Simulation summary

a single Mo adatom on Cu(111) under 1.5% of biaxial compression; r2SCAN+rVV10; closest Cu separation at the energetically most favourable adsorption site: 2.57 Å; height h at the preferred adsorption site, above the top atom of the clean surface: 2.10 Å; Bader charge at the most stable site: 0.42 e; abs(μ<sub>spin</sub>) on the adatom (Hirshfeld, lowest site): 4.27 Bohr magnetons; energy in the hcp hollow less that in the fcc hollow: 0.013 eV